Q: What does r2SCAN meta-GGA give for UGeSe in I4/mmm?
A: The modulus of the U atomic spin moment with SO coupling is 2.03 μB.